Simulation summary

Cs2LiCuTe2 (space group P-4m2), (001) surface by r²SCAN+rVV10 => VBM depth below vacuum (semi-local functional) 1.60 eV, electron affinity χ from a semilocal functional 0.36 eV